| formula | symmetry | theory | remark | highest phonon wavenumber at q = 0 (without LO–TO splitting) [1/cm] |
|---|---|---|---|---|
| LiInCu₄ | F-43m | PET-OMAD-S (machine-learned potential) | without LO-TO splitting | 318 |
| HgSbP | P3m1 | rVV10 | without LO-TO splitting | 322 |